| Compound | Space group | System | Method | N(E) within ~0.4 eV of EF [states/eV per atom] |
|---|---|---|---|---|
| AgRhMg3 | C2/c, #15 | In_Mg center (next to 2 Ag, 9 Mg and 3 Rh), 1 in 18 | rev-vdW-DF2 | 0.406 |